{"formula": "AlGa2P2Sb", "sg": "No. 8", "xc": "PBE", "formation energy [eV/atom]": -0.3}